Computed values

RuRh₂Pt₆ [C2/m] was studied in r²SCAN-L, where its formation energy per atom equals 0.0 eV per atom.
Cu₂HgSiSe₂Te₂ [Fmm2] was studied in DFT (LDA) (remark: doubtful: it includes the strain energy of another functional's geometry), where its formation energy per atom equals -0.2 eV per atom.